DFT results

tetragonal Sn2CGe (P-4m2) was studied in optB88-vdW (remark: without LO-TO splitting), where its ω_max(Γ) equals 434 cm⁻¹.